Simulation summary

Crystal & Symmetry & Theory & Result \\
\hline
tetragonal Ti2N2F & I4/mmm & r²SCAN & interband ε2 (3 eV) 2.6; interband ε2 (5 eV) 7.7 \\
orthorhombic Au2InSn & Pmmn & r²SCAN & interband ε2 (3 eV) 7.9; interband ε2 (5 eV) 3.5 \\
monoclinic La4Sn5Si2 & P2/m & r²SCAN & interband ε2 (3 eV) 12; interband ε2 (5 eV) 8.2 \\
monoclinic Y5ScP6 & C2/m & r²SCAN & interband ε2 (3 eV) 9.6; interband ε2 (5 eV) 8.3 \\
SrZnIn & C2/m & r²SCAN & interband ε2 (0.5 eV) 27; interband ε2 (0.75 eV) 32; interband ε2 (1 eV) 29; interband ε2 (1.25 eV) 22; interband ε2 (1.5 eV) 25; interband ε2 (2 eV) 24 \\
tetragonal ScZr5Ru4 & P4/mmm & r²SCAN & interband ε2 (3 eV) 18; interband ε2 (5 eV) 13 \\
monoclinic ScHf2As3 & C2/m & r²SCAN & interband ε2 (3 eV) 13; interband ε2 (5 eV) 9.2 \\
Zr3Cu4Si4 & Immm & r²SCAN & interband ε2 (3 eV) 14; interband ε2 (5 eV) 12 \\
orthorhombic ordered SrMg0.5Zn0.5Au & Ibam & r²SCAN & interband ε2 (0.5 eV) 70; interband ε2 (0.75 eV) 24; interband ε2 (1 eV) 12; interband ε2 (1.25 eV) 14; interband ε2 (1.5 eV) 19; interband ε2 (2 eV) 13 \\
tetragonal InGa2Bi2 & P4/mbm & r2SCAN+rVV10 & interband ε2 (0.5 eV) 190; interband ε2 (0.75 eV) 149; interband ε2 (1 eV) 88; interband ε2 (1.25 eV) 75; interband ε2 (1.5 eV) 54; interband ε2 (2 eV) 35 \\
rhombohedral Y4Ir2Cu & R-3m & r²SCAN & interband ε2 (3 eV) 9.1; interband ε2 (5 eV) 11 \\
Nb6WGa & Pm-3 & r²SCAN & interband ε2 (0.5 eV) 150; interband ε2 (0.75 eV) 98; interband ε2 (1 eV) 73; interband ε2 (1.25 eV) 54; interband ε2 (1.5 eV) 44; interband ε2 (2 eV) 28 \\
hexagonal YScGe & P-62m & r²SCAN & interband ε2 (3 eV) 12; interband ε2 (5 eV) 7.8 \\
orthorhombic SrNi6Sn6 & Immm & r²SCAN & interband ε2 (0.5 eV) 60; interband ε2 (0.75 eV) 37; interband ε2 (1 eV) 33; interband ε2 (1.25 eV) 27; interband ε2 (1.5 eV) 19; interband ε2 (2 eV) 18 \\
tetragonal FeRhPt2 & P4/mmm & r²SCAN & interband ε2 (0.5 eV) 50; interband ε2 (0.75 eV) 55; interband ε2 (1 eV) 51; interband ε2 (1.25 eV) 53; interband ε2 (1.5 eV) 44; interband ε2 (2 eV) 37 \\
tetragonal SrMnAgP & P4/nmm & r²SCAN & interband ε2 (3 eV) 7.2; interband ε2 (5 eV) 5.5 \\
Ti3Rh12Sn & P4/mmm & r²SCAN & interband ε2 (3 eV) 25; interband ε2 (5 eV) 7.1 \\
cubic ordered ScMg0.5Hg0.5 & Fm-3m & r²SCAN & interband ε2 (3 eV) 10; interband ε2 (5 eV) 7.0 \\
tetragonal BaAu4SnSb2 & P4/mmm & r2SCAN+rVV10 & interband ε2 (0.5 eV) 28; interband ε2 (0.75 eV) 36; interband ε2 (1 eV) 28; interband ε2 (1.25 eV) 27; interband ε2 (1.5 eV) 26; interband ε2 (2 eV) 24 \\
monoclinic Cu5Au6Ga & P2/m & r²SCAN & interband ε2 (0.5 eV) 76; interband ε2 (0.75 eV) 50; interband ε2 (1 eV) 22; interband ε2 (1.25 eV) 11; interband ε2 (1.5 eV) 6.4; interband ε2 (2 eV) 6.7 \\
orthorhombic SrLa2Se3 & Immm & r2SCAN+rVV10 & interband ε2 (0.5 eV) 24; interband ε2 (0.75 eV) 8.4; interband ε2 (1 eV) 2.5; interband ε2 (1.25 eV) 1.5; interband ε2 (1.5 eV) 1.5; interband ε2 (2 eV) 3.4 \\
rhombohedral TiAgB & R-3m & r²SCAN & interband ε2 (0.5 eV) 48; interband ε2 (0.75 eV) 61; interband ε2 (1 eV) 52; interband ε2 (1.25 eV) 55; interband ε2 (1.5 eV) 34; interband ε2 (2 eV) 13 \\
tetragonal Ti2P & I4/mmm & r²SCAN & interband ε2 (0.5 eV) 55; interband ε2 (0.75 eV) 38; interband ε2 (1 eV) 40; interband ε2 (1.25 eV) 35; interband ε2 (1.5 eV) 30; interband ε2 (2 eV) 18 \\
tetragonal TiPd2 & I4/mmm & r²SCAN & interband ε2 (0.5 eV) 30; interband ε2 (0.75 eV) 26; interband ε2 (1 eV) 16; interband ε2 (1.25 eV) 14; interband ε2 (1.5 eV) 12; interband ε2 (2 eV) 21 \\